DFT results

* HgSe (Pnma): HSE12s+SOC calculated band gap 0.83 eV [experiment: HgSe (F-43m): band gap = 0.0 eV (zero-gap material)]